First-principles data

glassy germanium-antimony-tellurium (34 at.% Ge, 36 at.% Sb and 30 at.% Te) was studied in r²SCAN+rVV10 (remark: a learned potential made the glass), where its constant-volume specific heat (harmonic approximation, 500 K) equals 0.231 J g⁻¹ K⁻¹ and its constant-volume specific heat (harmonic approximation, 600 K) equals 0.232 J g⁻¹ K⁻¹.
melt-quenched amorphous nickel-titanium-hafnium (54 at.% Ni, 27 at.% Ti and 19 at.% Hf) was studied in DFT (r2SCAN) (remark: a learned potential made the glass), where its constant-volume specific heat (harmonic approximation, 500 K) equals 0.310 J g⁻¹ K⁻¹ and its constant-volume specific heat (harmonic approximation, 600 K) equals 0.312 J g⁻¹ K⁻¹.
Within r²SCAN+rVV10, amorphous In75Hf25 oxide (remark: a learned potential made the glass) is found to have a constant-volume specific heat (harmonic approximation, 500 K) of 0.380 J g⁻¹ K⁻¹ and a constant-volume specific heat (harmonic approximation, 600 K) of 0.391 J g⁻¹ K⁻¹.
glassy Y-Hf-Ti-O (cation ratio Y:Hf:Ti = 54:34:12) was studied in r²SCAN+rVV10 (remark: a learned potential made the glass), where its constant-volume specific heat (harmonic approximation, 500 K) equals 0.434 J g⁻¹ K⁻¹ and its constant-volume specific heat (harmonic approximation, 600 K) equals 0.447 J g⁻¹ K⁻¹.
Within DFT (r2SCAN), amorphous Fe67Zr20Co13 (remark: a learned potential made the glass) is found to have a constant-volume specific heat (harmonic approximation, 100 K) of 0.231 J g⁻¹ K⁻¹, a constant-volume specific heat (harmonic approximation, 150 K) of 0.303 J g⁻¹ K⁻¹, a constant-volume specific heat (harmonic approximation, 200 K) of 0.337 J g⁻¹ K⁻¹, a constant-volume specific heat (harmonic approximation, 250 K) of 0.356 J g⁻¹ K⁻¹, a constant-volume specific heat (harmonic approximation, 300 K) of 0.366 J g⁻¹ K⁻¹ and a constant-volume specific heat (harmonic approximation, 400 K) of 0.378 J g⁻¹ K⁻¹.
glassy (Si0.56Ge0.44)O2 was studied in r²SCAN+rVV10 (remark: a learned potential made the glass; the cells have voids), where its constant-volume specific heat (harmonic approximation, 500 K) equals 0.761 J g⁻¹ K⁻¹ and its constant-volume specific heat (harmonic approximation, 600 K) equals 0.805 J g⁻¹ K⁻¹.
Within r²SCAN+rVV10, glassy Si30B8.5O39.4N22.2 (remark: a learned potential made the glass) is found to have a constant-volume specific heat (harmonic approximation, 500 K) of 1.01 J g⁻¹ K⁻¹ and a constant-volume specific heat (harmonic approximation, 600 K) of 1.08 J g⁻¹ K⁻¹.
glassy Si22.7Al10B4.5O54N8.8 was studied in r²SCAN+rVV10 (remark: a learned potential made the glass), where its constant-volume specific heat (harmonic approximation, 100 K) equals 0.254 J g⁻¹ K⁻¹, its constant-volume specific heat (harmonic approximation, 150 K) equals 0.411 J g⁻¹ K⁻¹, its constant-volume specific heat (harmonic approximation, 200 K) equals 0.546 J g⁻¹ K⁻¹, its constant-volume specific heat (harmonic approximation, 250 K) equals 0.660 J g⁻¹ K⁻¹, its constant-volume specific heat (harmonic approximation, 300 K) equals 0.756 J g⁻¹ K⁻¹ and its constant-volume specific heat (harmonic approximation, 400 K) equals 0.902 J g⁻¹ K⁻¹.
glassy Nb2O5 was studied in r²SCAN+rVV10 (remark: a learned potential made the glass; the cells have voids), where its constant-volume specific heat (harmonic approximation, 500 K) equals 0.578 J g⁻¹ K⁻¹ and its constant-volume specific heat (harmonic approximation, 600 K) equals 0.599 J g⁻¹ K⁻¹.
Within r²SCAN+rVV10, amorphous La58Al42 oxide (remark: a learned potential made the glass) is found to have a constant-volume specific heat (harmonic approximation, 500 K) of 0.481 J g⁻¹ K⁻¹ and a constant-volume specific heat (harmonic approximation, 600 K) of 0.497 J g⁻¹ K⁻¹.
glassy arsenic-tellurium-sulfur (13 at.% As, 56 at.% Te and 31 at.% S) was studied in r²SCAN+rVV10 (remark: a learned potential made the glass), where its constant-volume specific heat (harmonic approximation, 500 K) equals 0.268 J g⁻¹ K⁻¹ and its constant-volume specific heat (harmonic approximation, 600 K) equals 0.270 J g⁻¹ K⁻¹.
melt-quenched amorphous nickel-copper-phosphorus (51 at.% Ni, 30 at.% Cu and 19 at.% P) was studied in DFT (r2SCAN) (remark: a learned potential made the glass), where its constant-volume specific heat (harmonic approximation, 100 K) equals 0.248 J g⁻¹ K⁻¹, its constant-volume specific heat (harmonic approximation, 150 K) equals 0.330 J g⁻¹ K⁻¹, its constant-volume specific heat (harmonic approximation, 200 K) equals 0.374 J g⁻¹ K⁻¹, its constant-volume specific heat (harmonic approximation, 250 K) equals 0.399 J g⁻¹ K⁻¹, its constant-volume specific heat (harmonic approximation, 300 K) equals 0.414 J g⁻¹ K⁻¹ and its constant-volume specific heat (harmonic approximation, 400 K) equals 0.431 J g⁻¹ K⁻¹.
Within r²SCAN+rVV10, amorphous Ga17Te77Se6 (remark: a learned potential made the glass) is found to have a constant-volume specific heat (harmonic approximation, 500 K) of 0.215 J g⁻¹ K⁻¹ and a constant-volume specific heat (harmonic approximation, 600 K) of 0.216 J g⁻¹ K⁻¹.
glassy germanium-selenium-sulfur (8 at.% Ge, 61 at.% Se and 31 at.% S) was studied in r²SCAN+rVV10 (remark: a learned potential made the glass), where its constant-volume specific heat (harmonic approximation, 500 K) equals 0.379 J g⁻¹ K⁻¹ and its constant-volume specific heat (harmonic approximation, 600 K) equals 0.382 J g⁻¹ K⁻¹.
glassy SiN0.562 (2.550 g/cc) was studied in r²SCAN+rVV10 (remark: a learned potential made the glass), where its constant-volume specific heat (harmonic approximation, 500 K) equals 0.906 J g⁻¹ K⁻¹ and its constant-volume specific heat (harmonic approximation, 600 K) equals 0.953 J g⁻¹ K⁻¹.
Within r²SCAN+rVV10, glassy Hf28.2Sc12.1O29.8N29.8 (remark: a learned potential made the glass) is found to have a constant-volume specific heat (harmonic approximation, 500 K) of 0.343 J g⁻¹ K⁻¹ and a constant-volume specific heat (harmonic approximation, 600 K) of 0.355 J g⁻¹ K⁻¹.
glassy ITZO (Zn:In:Sn = 75:17:8) was studied in r²SCAN+rVV10 (remark: a learned potential made the glass), where its constant-volume specific heat (harmonic approximation, 100 K) equals 0.213 J g⁻¹ K⁻¹, its constant-volume specific heat (harmonic approximation, 150 K) equals 0.302 J g⁻¹ K⁻¹, its constant-volume specific heat (harmonic approximation, 200 K) equals 0.368 J g⁻¹ K⁻¹, its constant-volume specific heat (harmonic approximation, 250 K) equals 0.416 J g⁻¹ K⁻¹, its constant-volume specific heat (harmonic approximation, 300 K) equals 0.449 J g⁻¹ K⁻¹ and its constant-volume specific heat (harmonic approximation, 400 K) equals 0.490 J g⁻¹ K⁻¹.
Within r²SCAN+rVV10, amorphous Si29B27Al25Ge19 oxide (remark: a learned potential made the glass) is found to have a constant-volume specific heat (harmonic approximation, 100 K) of 0.264 J g⁻¹ K⁻¹, a constant-volume specific heat (harmonic approximation, 150 K) of 0.401 J g⁻¹ K⁻¹, a constant-volume specific heat (harmonic approximation, 200 K) of 0.517 J g⁻¹ K⁻¹, a constant-volume specific heat (harmonic approximation, 250 K) of 0.614 J g⁻¹ K⁻¹, a constant-volume specific heat (harmonic approximation, 300 K) of 0.695 J g⁻¹ K⁻¹ and a constant-volume specific heat (harmonic approximation, 400 K) of 0.817 J g⁻¹ K⁻¹.
glassy Si40.6B2.1O2.9N54.4 was studied in r²SCAN+rVV10 (remark: a learned potential made the glass), where its constant-volume specific heat (harmonic approximation, 100 K) equals 0.157 J g⁻¹ K⁻¹, its constant-volume specific heat (harmonic approximation, 150 K) equals 0.307 J g⁻¹ K⁻¹, its constant-volume specific heat (harmonic approximation, 200 K) equals 0.450 J g⁻¹ K⁻¹, its constant-volume specific heat (harmonic approximation, 250 K) equals 0.578 J g⁻¹ K⁻¹, its constant-volume specific heat (harmonic approximation, 300 K) equals 0.687 J g⁻¹ K⁻¹ and its constant-volume specific heat (harmonic approximation, 400 K) equals 0.853 J g⁻¹ K⁻¹.
glassy La-Ti-Si-O (cation ratio La:Ti:Si = 53:33:14) was studied in r²SCAN+rVV10 (remark: a learned potential made the glass), where its constant-volume specific heat (harmonic approximation, 100 K) equals 0.193 J g⁻¹ K⁻¹, its constant-volume specific heat (harmonic approximation, 150 K) equals 0.280 J g⁻¹ K⁻¹, its constant-volume specific heat (harmonic approximation, 200 K) equals 0.345 J g⁻¹ K⁻¹, its constant-volume specific heat (harmonic approximation, 250 K) equals 0.393 J g⁻¹ K⁻¹, its constant-volume specific heat (harmonic approximation, 300 K) equals 0.428 J g⁻¹ K⁻¹ and its constant-volume specific heat (harmonic approximation, 400 K) equals 0.474 J g⁻¹ K⁻¹.
amorphous Fe68B16Ni14Si2 was studied in DFT (r2SCAN) (remark: a learned potential made the glass), where its constant-volume specific heat (harmonic approximation, 500 K) equals 0.488 J g⁻¹ K⁻¹ and its constant-volume specific heat (harmonic approximation, 600 K) equals 0.496 J g⁻¹ K⁻¹.
amorphous Hf90Lu10 oxynitride with 50% N was studied in r²SCAN+rVV10 (remark: a learned potential made the glass), where its constant-volume specific heat (harmonic approximation, 500 K) equals 0.283 J g⁻¹ K⁻¹ and its constant-volume specific heat (harmonic approximation, 600 K) equals 0.293 J g⁻¹ K⁻¹.
Within r²SCAN+rVV10, amorphous As50Sn10Sb7Te33 (remark: a learned potential made the glass) is found to have a constant-volume specific heat (harmonic approximation, 500 K) of 0.246 J g⁻¹ K⁻¹ and a constant-volume specific heat (harmonic approximation, 600 K) of 0.247 J g⁻¹ K⁻¹.
glassy Ti-Si-Ta-O (cation ratio Ti:Si:Ta = 57:29:14) was studied in r²SCAN+rVV10 (remark: a learned potential made the glass), where its constant-volume specific heat (harmonic approximation, 500 K) equals 0.690 J g⁻¹ K⁻¹ and its constant-volume specific heat (harmonic approximation, 600 K) equals 0.722 J g⁻¹ K⁻¹.
Within r²SCAN+rVV10, glassy germanium-silicon-antimony-tellurium (20 at.% Ge, 14 at.% Si, 20 at.% Sb and 46 at.% Te) (remark: a learned potential made the glass) is found to have a constant-volume specific heat (harmonic approximation, 100 K) of 0.179 J g⁻¹ K⁻¹, a constant-volume specific heat (harmonic approximation, 150 K) of 0.207 J g⁻¹ K⁻¹, a constant-volume specific heat (harmonic approximation, 200 K) of 0.221 J g⁻¹ K⁻¹, a constant-volume specific heat (harmonic approximation, 250 K) of 0.229 J g⁻¹ K⁻¹, a constant-volume specific heat (harmonic approximation, 300 K) of 0.233 J g⁻¹ K⁻¹ and a constant-volume specific heat (harmonic approximation, 400 K) of 0.238 J g⁻¹ K⁻¹.
Within r²SCAN+rVV10, amorphous Zr44La22Al20Hf14 oxide (remark: a learned potential made the glass) is found to have a constant-volume specific heat (harmonic approximation, 100 K) of 0.164 J g⁻¹ K⁻¹, a constant-volume specific heat (harmonic approximation, 150 K) of 0.251 J g⁻¹ K⁻¹, a constant-volume specific heat (harmonic approximation, 200 K) of 0.319 J g⁻¹ K⁻¹, a constant-volume specific heat (harmonic approximation, 250 K) of 0.369 J g⁻¹ K⁻¹, a constant-volume specific heat (harmonic approximation, 300 K) of 0.406 J g⁻¹ K⁻¹ and a constant-volume specific heat (harmonic approximation, 400 K) of 0.453 J g⁻¹ K⁻¹.
glassy germanium-tellurium-selenium-sulfur (34 at.% Ge, 26 at.% Te, 30 at.% Se and 10 at.% S) was studied in r²SCAN+rVV10 (remark: a learned potential made the glass), where its constant-volume specific heat (harmonic approximation, 100 K) equals 0.204 J g⁻¹ K⁻¹, its constant-volume specific heat (harmonic approximation, 150 K) equals 0.242 J g⁻¹ K⁻¹, its constant-volume specific heat (harmonic approximation, 200 K) equals 0.262 J g⁻¹ K⁻¹, its constant-volume specific heat (harmonic approximation, 250 K) equals 0.272 J g⁻¹ K⁻¹, its constant-volume specific heat (harmonic approximation, 300 K) equals 0.278 J g⁻¹ K⁻¹ and its constant-volume specific heat (harmonic approximation, 400 K) equals 0.285 J g⁻¹ K⁻¹.
amorphous Fe82B13Nb5 was studied in DFT (r2SCAN) (remark: a learned potential made the glass; some cells are partly ordered), where its constant-volume specific heat (harmonic approximation, 500 K) equals 0.459 J g⁻¹ K⁻¹ and its constant-volume specific heat (harmonic approximation, 600 K) equals 0.465 J g⁻¹ K⁻¹.
melt-quenched amorphous aluminum-yttrium-nickel (88 at.% Al, 6.4 at.% Y and 5.6 at.% Ni) was studied in DFT (r2SCAN) (remark: a learned potential made the glass), where its constant-volume specific heat (harmonic approximation, 100 K) equals 0.382 J g⁻¹ K⁻¹, its constant-volume specific heat (harmonic approximation, 150 K) equals 0.532 J g⁻¹ K⁻¹, its constant-volume specific heat (harmonic approximation, 200 K) equals 0.614 J g⁻¹ K⁻¹, its constant-volume specific heat (harmonic approximation, 250 K) equals 0.660 J g⁻¹ K⁻¹, its constant-volume specific heat (harmonic approximation, 300 K) equals 0.688 J g⁻¹ K⁻¹ and its constant-volume specific heat (harmonic approximation, 400 K) equals 0.719 J g⁻¹ K⁻¹.
glassy Si-La-O (cation ratio Si:La = 67:33) was studied in r²SCAN+rVV10 (remark: a learned potential made the glass), where its constant-volume specific heat (harmonic approximation, 500 K) equals 0.618 J g⁻¹ K⁻¹ and its constant-volume specific heat (harmonic approximation, 600 K) equals 0.651 J g⁻¹ K⁻¹.
Within r²SCAN+rVV10, glassy Ti-Nb-Si-La-O (cation ratio Ti:Nb:Si:La = 69:20:6:5) (remark: a learned potential made the glass) is found to have a constant-volume specific heat (harmonic approximation, 500 K) of 0.717 J g⁻¹ K⁻¹ and a constant-volume specific heat (harmonic approximation, 600 K) of 0.745 J g⁻¹ K⁻¹.
melt-quenched amorphous cobalt-iron-aluminum-niobium (50 at.% Co, 21 at.% Fe, 17 at.% Al and 12 at.% Nb) was studied in DFT (r2SCAN) (remark: a learned potential made the glass; some cells are partly ordered), where its constant-volume specific heat (harmonic approximation, 500 K) equals 0.424 J g⁻¹ K⁻¹ and its constant-volume specific heat (harmonic approximation, 600 K) equals 0.428 J g⁻¹ K⁻¹.